DFT results

With r2SCAN, we obtain for an O-on-N substitution (next to 5 Sc and 1 Y) in YSc2N3 in Cmcm, no. 63 (1 in 12) (remark: doubtful) a substitution energy of -3.05 eV.
Calculations on Mo substituting for W in NbWSe4 in P-6m2 (1 in 4) with r²SCAN+rVV10 (remark: doubtful: the cells may differ in a second way, such as a distortion that only some of them made, so their differences needn't come from the stated change) yield a substitution energy of -0.46 eV.
Calculations on a Co-on-Ru substitution in orthorhombic RuB2 (1 in 16) with SevenNet-0 (machine-learned potential) yield a substitution energy of 0.17 eV.
Calculations on a Ga-on-Si substitution in ordered Ge0.75Si0.25O2 in C2/m, no. 12 (1 in 4) with r2SCAN yield a substitution energy of 4.35 eV.
With SevenNet-0 (machine-learned potential), we obtain for a Mn-on-Fe substitution (12-fold site) in Fe2As in P4/nmm, no. 129 (1 in 16) a substitution energy of -0.14 eV.
Calculations on an In-on-Pb substitution (next to 4 S and 2 Te) in Pb6S3SeTe2 in P2/m, no. 10 (1 in 12) with r2SCAN (remark: doubtful: it includes the strain energy of another functional's geometry) yield a substitution energy of 0.64 eV.
Calculations on a Ba-on-Cs substitution in ordered Cs0.25Rb0.75 in Fm-3m, no. 225 (1 in 8) with PBEsol yield a substitution energy of 0.60 eV.
Calculations on a Zn-on-Ga substitution (2-fold site) in PdGa5 in I4/mcm, no. 140 (1 in 20) with PET-MAD-S 1.6 (machine-learned potential) yield a substitution energy of -0.18 eV.
Calculations on a Cd-on-Al substitution (site 2 of 3) in Be2Al3GaO8 in Pm, no. 6 (1 in 9) with r²SCAN+D3(BJ)-ATM (remark: doubtful: it includes the strain energy of another functional's geometry) yield a substitution energy of 7.88 eV.
With r²SCAN+rVV10, we obtain for a Bi-on-Mo substitution (site 1 of 2) in ordered W0.25Mo0.75S2 in Imm2, no. 44 (1 in 6) (remark: doubtful: it includes the strain energy of another functional's geometry) a substitution energy of 6.70 eV.
With MACE-MPA-0 (machine-learned potential), we obtain for Hf substituting for Ti (next to 3 S and 3 Se) in Ti3SeS2 in Cm (1 in 18) a substitution energy of 0.11 eV.
Calculations on a Ti-on-Nb substitution in VTaNbC3 in P3m1, no. 156 (1 in 4) with PET-OMAD-S (machine-learned potential) yield a substitution energy of -0.95 eV.
With PBE, we obtain for a La-on-Hf substitution (4-fold site) in ordered Hf0.75Ti0.25O2 in Fmm2, no. 42 (1 in 6) (remark: doubtful: it includes the strain energy of another functional's geometry) a substitution energy of 2.71 eV.
With MACE-MPA-0 (machine-learned potential), we obtain for B substituting for N in rock-salt ZrN in Fm-3m (1 in 16) a substitution energy of 1.50 eV.
With PBE, we obtain for a Ga-on-Ge substitution (site 1 of 2) in HfSnGe2O8 in I-4, no. 82 (1 in 8) a substitution energy of 1.46 eV.
With PET-OMat-S (machine-learned potential), we obtain for Cl substituting for C in Hf2TiCN2 in P3m1 (1 in 4) a substitution energy of 1.98 eV.
Calculations on a Mg-on-Bi substitution in Bi2Sb2SeTe5 in P-1, no. 2 (1 in 6) with PBE+D3(BJ) (remark: doubtful) yield a substitution energy of -0.93 eV.
With PBEsol, we obtain for Pb substituting for In (site 2 of 3) in In3Al2As5 in R3m (1 in 12) a substitution energy of 1.29 eV.
With PBEsol, we obtain for an As-on-S substitution (next to 1 Be and 3 Zn) in Mg2BeZn2S5 in R3m, no. 160 (1 in 20) a substitution energy of 2.75 eV.
Calculations on a Ga-on-Si substitution in sinoite (Si2N2O) (1 in 12) with LAK (remark: doubtful: it includes the strain energy of another functional's geometry) yield a substitution energy of 4.32 eV.
With PBEsol, we obtain for Sn substituting for Nb in TaNb3N4 in P-6m2 (1 in 9) a substitution energy of 5.02 eV.
Calculations on a Se-on-Sb substitution (4-fold site) in clinocervantite (SbO2) (1 in 12) with PET-OMat-S (machine-learned potential) yield a substitution energy of 3.11 eV.
Calculations on a vanadium-on-Mo substitution in W2MoS6 in P1, no. 1 (1 in 4) with PBE+D3(BJ) yield a substitution energy of -0.04 eV.
With r2SCAN, we obtain for an As-on-Sb substitution in pyrargyrite Ag3SbS3 (1 in 6) a substitution energy of 0.30 eV.